| formula | symmetry | case | theory | remark | result |
|---|---|---|---|---|---|
| amorphous InGaO_x (In/Ga = 3/1) | - | O atom (bonded to 1 In and 2 Ga; 3.04 Å from the defect) at an O vacancy (charge +2; the missing O was bonded to 3 In and 1 Ga; nearest metals Ga at 2.0 Å, In at 2.3 Å, In at 2.7 Å, In at 2.8 Å and In at 3.1 Å) | HSE06 on r2SCAN geometries | such values missed their lab check; a learned potential made the glass | ¹⁷O quadrupole coupling constant (C_Q) 5.80 MHz |
| gas-phase ligand-exchange reaction Sn(CH3)4 + AlCl3 → Sn(CH3)3Cl + Al(CH3)Cl2 | - | - | PBE0-D3(BJ)//ωB97X-D3(BJ) | not checked against measurements; the saddle lies below the separated products | Δ‡H at 298 K (singlet PES, referenced to separated reactants) -3.3 kJ mol⁻¹ |
| ruthenia | P42/mnm, no. 136 | bound F–vacancy pair, with the vacancy on the Ru site, | r2SCAN+rVV10 on rescaled r2SCAN geometries | not checked against measurements; run without spin, though r2SCAN would give the crystal moments | common logarithm of the vacancy content per matrix atom that puts half of the F in F–vacancy complexes at 100 °C -28.5; common logarithm of the vacancy content per matrix atom that puts half of the F in F–vacancy complexes at 400 °C -15.7; common logarithm of the vacancy content per matrix atom that puts half of the F in F–vacancy complexes at 800 °C -9.8 |
| interstitial H in amorphous In-Ge oxide (In:Ge = 5:1) | - | 155-atom sample no. 2, Fermi level at the conduction band minimum, against ½H2 | HSE06 (relaxed in HSE06) | a learned potential made the glass; not checked against measurements | formation energy at the energetically preferred site for net charge -1, taking only the hydride form for the -1 state 1.13 eV |
| CoAl | Pm-3m | Br migration by the interstitial mechanism, under 1 bar of Br2, as if the solution stayed dilute and no compound formed | r2SCAN+rVV10 + harmonic transition-state theory on rescaled r2SCAN geometries and vibrations | not checked against measurements; run without spin, though r2SCAN would give the crystal moments; the small cell strains the interstitial, raising its energy; the small cell strains the saddle, raising its energy | base-10 logarithm of the permeability in atoms per meter per second at 100 °C -130.4; base-10 logarithm of the permeability in atoms per meter per second at 400 °C -64.5; base-10 logarithm of the permeability in atoms per meter per second at 800 °C -34.0 |
| nickel monosilicide | Pnma, no. 62 | randomly distributed Ti_Ni substitutional defects, 3.1 per 100 lattice sites, or 6% of the Ni sites | PBEsol | - | d_min(Ti–Ti) 2.62 Å; smallest separation between any titanium atom and its nearest nickel neighbour 2.53 Å; smallest separation between any titanium atom and its nearest silicon neighbour 2.40 Å; d_min(Ni–Ni) 2.52 Å; smallest separation between any nickel atom and its nearest silicon neighbour 2.21 Å; d_min(Si–Si) 2.35 Å |
| reaction CoCp2(g) + 2 SiHCl3(g) + H2(g) → CoSi(s) + SiCl4(g) + 2 CpH(g) + 2 HCl(g) | - | - | ωB97M(2) with measured sublimation enthalpies and rev-vdW-DF2's formation energy of the solid | the same calculation in ωB97M-V missed its lab check | enthalpy change of the reaction at 298 K 1.21 eV |
| clean silicon (001) surface with a 2×1 reconstruction | - | reaction PH2C(CH3)3(g) → PHC(CH3)3* + H* (dissociative adsorption) at facing atoms of two dimer rows (bare Si and bare Si), 2.36 nm² cell | RPBE//r2SCAN+rVV10 | not checked against measurements | energy of adsorption before reaction, with negative values for bound states -0.84 eV |
| the reaction Ru(CO)5* → Ru(CO)4* + CO* on Ru(0001) precovered with 7.5 CO per nm² | - | 1.59 nm² cell | rev-vdW-DF2 | the saddle has no imaginary mode on a rigid slab | Ru-O bond length in the transition state (breaking bond) 3.20 Å; net Bader charge of the adsorbate at the transition state -0.65 e; ΔZPE‡ (forward) 0.00 eV |
| hexagonal germanium(IV) oxide | - | nearest-neighbor F_O–Al_Ge pair, charge -1, spin 1/2, about C1 symmetry, nucleus: O with 2 Ge at 1.72 to 1.79 Å, 1.79 Å from the atom with the most spin | PBEsol on HSE06 geometries | this charge is never the stable one | ¹⁷O hyperfine coupling (A_xx + A_yy + A_zz)/3 -95.1 MHz; ¹⁷O anisotropic HFCC A_aniso (A∥ = A_iso + 2A_aniso) -9.32 MHz; C_Q(¹⁷O) -7.76 MHz; net spin within the atom's Voronoi cell 0.067 electrons |
| gaseous Zr(OEt) | - | name: ethoxozirconium | binary-encounter-Bethe (BEB) theory on G0W0 levels//ωB97X-D3(BJ) | not checked against measurements | k_ion (Maxwellian electrons, k_BT = 2 eV) 3.7e-15 m³/s; k_ion (Maxwellian electrons, k_BT = 3 eV) 1.4e-14 m³/s; k_ion (Maxwellian electrons, k_BT = 5 eV) 4.8e-14 m³/s; k_ion (Maxwellian electrons, k_BT = 10 eV) 1.5e-13 m³/s |
| amorphous In-Ga-Zn oxide (In:Ga:Zn = 2:1:2) | - | Zn atom (bonded to 4 O; 3.33 Å from the defect) at an O vacancy holding one H (charge +1; as H on metal; the missing O was bonded to 1 In, 1 Ga and 1 Zn; nearest metals Ga at 1.7 Å, In at 2.3 Å, Zn at 2.4 Å, In at 3.3 Å and Zn at 3.3 Å) | r2SCAN | not checked against measurements; a learned potential made the glass; without the cell's charged background, about 0.2 eV higher per unit of positive charge; with the core hole its sign may differ | initial-state Zn 1s core-level binding energy shift relative to the Zn average in the defect-free film -0.15 eV; initial-state contribution to the Zn 1s binding energy shift, referenced to the same atom with no defect present -0.37 eV |
| HfZrO4 | Pc | N on O's site next to N on O's site, polar orthorhombic phase, Hf and Zr in alternate (001) planes, charge +1, spin 1/2, on the O site with 1 Hf and 2 Zr at a mean 2.11 Å and the O site with 1 Hf and 2 Zr at a mean 2.11 Å, about C1 symmetry, nucleus: Hf with 6 O at 2.05 to 2.23 Å and 2 N at 2.16 to 2.90 Å, 2.16 Å from the atom with the most spin | PBEsol on HSE06 geometries | the isotropic part lacks core polarization | A_iso(¹⁷⁷Hf) -4.43 MHz; ¹⁷⁷Hf anisotropic hyperfine parameter b (A∥ = a + 2b) 0.73 MHz |
| Si on Hf's site near the interface of monoclinic HfO2(001) on amorphous SiO2 | - | 0.4 Å into the monoclinic HfO2 from interface 2, at a site bonded to 7 O | HSE06 | one site in one model | total spin magnetization in charge state -2 0.00 μB; nearest-neighbor distance of the Si atom, to O, charge state -2 1.662 Å; IAO atomic charge of Si for the defect in charge state -2 1.01 e |
| lone Pt ad-atom on Ir(110) | - | - | PBEsol | the same calculation in r2SCAN+rVV10 missed its lab check on barriers | hopping barrier along the easiest diffusion direction 0.974 eV; hopping diffusion barrier along the second easiest direction 1.529 eV; E_exch, barrier for swapping with a top-layer atom 1.281 eV |
| amorphous phase of In-Ga-Zn-O with 3:2:1 cation stoichiometry | - | O atom (bonded to 2 In and 1 Ga; 3.13 Å from the defect) at interstitial H (charge -1; as H on metal; nearest metals In at 1.8 Å, Ga at 2.4 Å, Ga at 2.9 Å, In at 2.9 Å and Zn at 3.0 Å) | r2SCAN | not checked against measurements; a learned potential made the glass; usually not the lowest form at this charge; without the cell's charged background, about 0.2 eV higher per unit of positive charge; with the core hole its sign may differ | initial-state O 1s core-level binding energy shift relative to the O average in the defect-free film -0.82 eV; initial-state contribution to the O 1s binding energy shift, referenced to the same atom with no defect present -0.07 eV |
| gas-phase reaction WCl5(NH3) → WCl5 + NH3 | - | - | a collision-limit estimate on CCSD(T)//PBE0-D3(BJ) | not checked against measurements; spin-orbit coupling is treated only roughly | upper bound on log10(k∞/s⁻¹) at 200 °C 5.0; upper bound on log10(k∞/s⁻¹) at 300 °C 7.2; upper bound on log10(k∞/s⁻¹) at 400 °C 8.7 |
| single H trapped at an O vacancy in amorphous In–Ti–O with an In:Ti cation ratio of 5:1 | - | mean over sites | HSE06 | a learned potential made the glass; not checked against measurements; the RPA puts such levels lower in energy; single trapped electrons weren't searched, and may be lower in hybrids; some of its traps are shallow in r2SCAN, and may ionise in a larger cell; leaves out sites that trap nothing; at some sites another trap is over 1 eV lower | (+/−) CTL below the CBM -0.76 eV; position of the +1/-1 charge-state transition below the conduction band bottom, once each charge state has taken any downhill hop -0.84 eV |
| 4H-carborundum | - | complex formed by a vanadium dopant on a Si site and antisite C on the Si sublattice, 4H polytype, charge 0, C1 symmetry, local vibrational mode: the 2nd highest of 6, in a phonon gap | HSE06 at r2SCAN's lattice | its lab check passed, but had no case like this | harmonic wavenumber for a supercell of 96 lattice sites with single-k-point sampling 711 cm-1 |
| breaking of the Si-N bond by OH⁻(aq) in SiN_x modeled as the cluster SiF3-N(SiH3)2 | - | no further explicit waters, etchant at 1 mol/L, associative path | LC-ωPBE-D3(BJ)/SMD//B3LYP-D4 | this method missed its lab check; with so few waters the separated reactants lie too high, so the etchant seems too reactive | Gibbs free energy of the reactant complex relative to the separated reactants at 25 °C 18.0 kJ mol⁻¹; Gibbs free energy change for forming the intermediate adduct from the separated reactants at 25 °C -134.8 kJ mol⁻¹; free-energy change from the separated reactants to the second transition state (Si–N bond scission accompanied by hydrogen transfer) at 25 °C -28.1 kJ mol⁻¹; ΔG(separated reactants → product complex) at 25 °C -106.8 kJ mol⁻¹ |
| protonolysis reaction HfCl4(g) + PH3(g) → Hf(PH2)Cl3(g) + HCl(g) | - | - | ωB97X-D3(BJ) | - | activation entropy ΔS‡ at 298 K and 1 bar for the singlet pathway from isolated reactants -128.5 J/(mol K); ΔZPE‡ (singlet, relative to separated reactants) -3.7 kJ mol⁻¹ |
| amorphous SiO2 with 4.1 OH/nm² | - | band of the symmetric C-H stretch of CH2 bonded to C and N (one mode per cell) at the reacting site after the step O-H* + (O)2Hf(NEtMe)2* → (O)3Hf(NEtMe)* + HNEtMe (earlier: Hf(NEtMe)4 binds at O-H and loses NEtMe as HNEtMe, then the grafted group loses NEtMe as HNEtMe to another O-H), 1.5 nm² cell | PBEsol | such values missed their lab check in r2SCAN+rVV10; one small patch, and a learned potential made the glass; the product may have lower forms | wave number (harmonic) 2891 cm-1 |
| monoclinic HfO2 | P21/c | Rh on Hf's site, charge -2, spin 1/2, about C1 symmetry, nucleus: O with 3 Hf at 2.07 to 2.12 Å, 2.81 Å from the atom with the most spin | DD-PBE0 on HSE06 geometries | - | ¹⁷O hyperfine coupling (A_xx + A_yy + A_zz)/3 -3.51 MHz; ¹⁷O anisotropic HFCC A_aniso (A∥ = A_iso + 2A_aniso) -1.10 MHz; C_Q(¹⁷O) 2.28 MHz; net spin within the atom's Voronoi cell 0.006 electrons |
| amorphous phase of In-Ga-Zn-O with 10:1:1 cation stoichiometry | - | O atom (bonded to 2 In, 1 Ga and 1 Zn; 2.75 Å from the defect) at an O vacancy holding one H (charge -1; as H on metal; the missing O was bonded to 2 In and 1 Ga; nearest metals In at 1.6 Å, In at 2.1 Å, Ga at 2.4 Å, Zn at 3.6 Å and In at 3.9 Å) | HSE06 on r2SCAN geometries | such values missed their lab check; a learned potential made the glass; it may ionize in a larger cell; metals trap two of the electrons, and in HSE06 such forms are almost never as stable as charge +1 | ¹⁷O quadrupole coupling constant (C_Q) 2.34 MHz |
| zinc-blende AlN doped with 18.8% Mg on the cation sublattice and compensated by 6.25% vacancies on the N sublattice | - | stress-free, one quasi-random Al39Mg9N45 cell | r2SCAN+rVV10 | - | effective coordination number (ECN) of Al 3.8; d_mean(Al), bond length 1.885 Å; effective coordination number (ECN) of Mg 3.3; d_mean(Mg), bond length 2.006 Å; effective coordination number (ECN) of N 3.9; d_mean(N), bond length 1.899 Å |
| an extra Cr atom in amorphous Si3N4 | - | charge +3, Fermi level at mid-gap, mean over cells' lowest sites | DD-PBE0 on r2SCAN geometries | not checked against measurements; a learned potential made the glass; the guest binds to a flaw of the glass in some cells; the glass settled further in some cells | E_sol (ref. free Cr atom) -1.18 eV |
| the gas-phase protolysis Ta(CH3O)2(NH2)3 + NH3 → Ta(CH3O)(NH2)4 + CH3OH | - | - | ωB97M-V//ωB97X-D3(BJ) | - | Eckart tunneling coefficient of the highest-lying transition state at 100 °C 1; Eckart tunneling coefficient of the highest-lying transition state at 200 °C 1; Eckart tunneling coefficient of the highest-lying transition state at 300 °C 1; Eckart tunneling coefficient of the highest-lying transition state at 400 °C 1 |
| SiH3(NMe2) adsorbed on amorphous Si3N4 with 4.3 F and 4.3 NH per nm² | - | coverage 0.86 per nm², intact | rev-vdW-DF2//r2SCAN+rVV10 | not checked against measurements; one small patch, and a learned potential made the glass; the surface is metastable, as it has a lower form | adsorption energy, defined as E(adsorbate/surface) − E(surface) − E(free adsorbate) -0.64 eV |
| pristine (100) face of TiC | - | ordered monolayer of the carboxylic acid C13H26O2 (R-COOH → RCOO* + ½ H2, R = dodecyl), 5.36 molecules per nm², 1 per cell | optB88-vdW on rev-vdW-DF2 geometries | not checked against measurements; noisy by about 0.05 eV | substrate workfunction (WF) before SAM deposition 4.69 eV |
| amorphous In-Zn oxide (In:Zn = 1:2) | - | O atom (of those within 4 Å) whose 1s level changes most at an O vacancy (charge 0) | r2SCAN with a full core hole | such values missed their lab check; a learned potential made the glass; some sites may ionize in a larger cell; some sites aren't minima in HSE06; some sites include a lasting rearrangement of the glass | O K-edge XAS centroid (528–548 eV, 1 eV broadening, calibrated to the measured ZnO peak), averaged over the 3 sites bonded to 1 In and 2 Zn 538.52 eV; O K-edge XAS centroid (528–548 eV, 1 eV broadening, calibrated to the measured ZnO peak), averaged over the 9 sites bonded to 1 In and 3 Zn 538.51 eV; ΔE_onset at the O K absorption edge (same atom, with defect minus without), mean over 26 sites -0.27 eV; change in onset energy of an atom's O K-edge absorption on introducing the defect, lowest of 26 sites -0.79 eV; shift of the O K-edge absorption threshold with respect to the same atom in the absence of the defect, maximum across 26 sites 0.41 eV; SD (1σ) of the shift in O K-edge XANES onset energy over 26 sites 0.25 eV |
| splitting of the Si–H bond of the silicon-mimicking cluster Si(SiH3)2F-H by a water molecule with H3PO4 assisting in aqueous media | - | 3 further explicit waters, etchant at 1 mol/L, associative path | r2SCAN-D4/SMD//B3LYP-D4 | this method missed its lab check; in ωB97M-V/SMD it lies below a neighboring minimum, so is no barrier from that side | Gibbs free energy change from the isolated reactants to the second transition state (hydrogen transfer) at 25 °C 45.6 kJ mol⁻¹ |
| first transition state in the aqueous cleavage of the Si-H bond of Si(OH)3-H by NH2O⁻ | - | 3 further explicit waters, etchant at 1 mol/L, associative path; at this point: Si-O forms | ωB97M-V/SMD//B3LYP-D4 | - | WBI of the Si–H bond to the leaving group 0.81; partial charge on the central Si from IAO population analysis 1.65 e; IAO atomic charge on the departing H atom -0.25 e; Wiberg bond index of the forming Si–O bond 0.19 |